DFT results

According to r²SCAN+rVV10, HgS [C2/c] has a bulk modulus B of 27 GPa. As measured, HgS (α (cinnabar), P3121) has a bulk modulus of 19.4 GPa (298 K).
According to r²SCAN+rVV10, Lu3Ga5O12 garnet has an E_f of -2.9 eV atom⁻¹.
At the at 0 K, the Pockels tensor level, Ca12Se3F20 [No. 12] shows a maximum r_ij^S of 0.00 pm/V, a highest ratio of constant-strain n³r to relative permittivity along the field of 0.00 pm/V and a clamped n³r along the optimal direction of 0.0 pm/V.
At the r2SCAN level, Ba2Ca2Zn3As3F5 [P4/nmm] shows an E_f of -2.5 eV atom⁻¹.